Mg<sub>2</sub>Al<sub>2</sub>S<sub>2</sub>Se<sub>3</sub> (P-3m1), atomically thin sheet, 1 layer by r²SCAN+rVV10 → conduction band minimum below the vacuum level 2.95 eV
ordered CaCuAs<sub>0.5</sub>Sb<sub>0.5</sub> (P-6m2), (11-20) surface plane, 6.4 Å film by HSE06 → conduction band minimum below the vacuum level 3.53 eV
In<sub>6</sub>HgTe<sub>4</sub> (P-1), (110) surface plane, 4.0 Å film by HSE06 (remark: doubtful: this k-mesh is coarse for a metal) → conduction band minimum below the vacuum level 4.02 eV
SnSi6C (Cm), (010) surface, 7.3 Å film by PBEsol → conduction band minimum below the vacuum level 4.53 eV